amorphous multicomponent oxide with In, Ga and Zn cations in a mole ratio of 3:1:2, In atom (bonded to 4 O; 3.06 Å from the defect) at interstitial H (charge -1; as a hydroxyl; nearest metals In at 2.6 Å, In at 2.7 Å, In at 3.0 Å, In at 3.0 Å and In at 3.1 Å) by r2SCAN meta-GGA (remark: not checked against measurements; a learned potential made the glass; the structure isn't a minimum in HSE06; it may ionize in a larger cell; metals trap two of the electrons, and in HSE06 such forms are almost never as stable as charge +1; includes a lasting rearrangement of the glass; without the cell's charged background, about 0.2 eV higher per unit of positive charge; with the core hole its sign may differ) => initial-state In 1s binding energy relative to the average for indium in the defect-free film 0.41 eV, ΔE$_B$(In 1s, initial state) with respect to the same site in the defect-free cell 0.04 eV